Hf2Co2Pt2ZnAl [P-4m2] was studied in DFT (r2SCAN), where its bulk modulus B equals 179 GPa.
C10H9BrClNO2 [P21] was studied in r²SCAN+rVV10, where its bulk modulus B equals 16 GPa.
Within r²SCAN+rVV10, Rb2P2S6 [Immm] is found to have a bulk modulus B of 14 GPa.
Bi3Se2S2 [C2/m] was studied in r²SCAN+rVV10, where its bulk modulus B equals 38 GPa.
Within DFT (r2SCAN), V6MoAl [Amm2] is found to have a bulk modulus B of 192 GPa.
Ca5Al2Si3O14 [C2/c] was studied in DFT (r2SCAN), where its bulk modulus B equals 172 GPa.
Co7Ni5 [Pmm2] was studied in DFT (r2SCAN), where its bulk modulus B equals 218 GPa.
Zr5GeSb3 [P63/mcm] was studied in DFT (r2SCAN), where its bulk modulus B equals 121 GPa.
Within DFT (r2SCAN), K2Cu3Ge5O14 [P-1] is found to have a bulk modulus B of 60 GPa.
Within DFT (r2SCAN), Zr5Bi3N [P63/mcm] is found to have a bulk modulus B of 109 GPa.
Within DFT (r2SCAN), Tm4Os7Ge6 [Im-3m] is found to have a bulk modulus B of 186 GPa.
C4H9CdCl3N2O [P21/c] was studied in r²SCAN+rVV10, where its bulk modulus B equals 16 GPa.
Sc2CuZn16 [R3m] was studied in DFT (r2SCAN), where its bulk modulus B equals 101 GPa.
Sr2PdAu3Ge4 [P-4m2] was studied in DFT (r2SCAN), where its bulk modulus B equals 83 GPa.
Within DFT (r2SCAN), Cs5Cd2Tl11 [Amm2] is found to have a bulk modulus B of 13 GPa.
Within r²SCAN+rVV10, CaLaAgTe2Se [Cmcm] is found to have a bulk modulus B of 46 GPa.
Within DFT (r2SCAN), CaAgAu4 [F-43m] is found to have a bulk modulus B of 109 GPa.
Within r²SCAN+rVV10, ordered BaTe0.5Se0.25S0.25 [P2/m] is found to have a bulk modulus B of 37 GPa.
Within r²SCAN+rVV10, YSc6Te8 [Fm-3m] is found to have a bulk modulus B of 61 GPa.
Within DFT (r2SCAN), Sr2ScVO6 [Fm-3m] is found to have a bulk modulus B of 172 GPa.
Within DFT (r2SCAN), La2GaSi2 [C2/m] is found to have a bulk modulus B of 72 GPa.
Within DFT (r2SCAN), SrRuIrP2 [I-4m2] is found to have a bulk modulus B of 105 GPa.
Within DFT (r2SCAN), HfPd7 [Fm-3m] is found to have a bulk modulus B of 187 GPa.
Y2CoGa8 [P4/mmm] was studied in DFT (r2SCAN), where its bulk modulus B equals 86 GPa.
Within DFT (r2SCAN), Sr3Cu2RuO9 [P-3m1] is found to have a bulk modulus B of 155 GPa.
Within DFT (r2SCAN), Sr2CoScAsO3 [P4/nmm] is found to have a bulk modulus B of 101 GPa.
Within DFT (r2SCAN), Sr2Ag5Al5 [Amm2] is found to have a bulk modulus B of 64 GPa.
ZnInP [R-3m] was studied in DFT (r2SCAN), where its bulk modulus B equals 46 GPa.
Within DFT (r2SCAN), Zr3Mn2Pd [P4/mmm] is found to have a bulk modulus B of 96 GPa.
NbRhPt4 [C2/m] was studied in DFT (r2SCAN), where its bulk modulus B equals 272 GPa.
Ba3SnGe2O8 [P-3m1] was studied in DFT (r2SCAN), where its bulk modulus B equals 75 GPa.
SrYF5 [C2/c] was studied in DFT (r2SCAN), where its bulk modulus B equals 83 GPa.